DFT results

At the ωB97X-D3(BJ) level, the gas-phase ligand-exchange reaction TaI5 + SiH(CH3)3 → TaHI4 + SiI(CH3)3 shows a Ta-I distance (reacting bond in the first reactant) of 2.61 Å, a Ta-I Mayer bond order (reacting bond in the first reactant) of 1.26, a Hirshfeld charge on the Ta in the first reactant of 0.34 e, a Si-H distance (reacting bond in the second reactant) of 1.49 Å, a Si-H Mayer bond order (reacting bond in the second reactant) of 0.94 and a Hirshfeld charge on the Si in the second reactant of 0.36 e.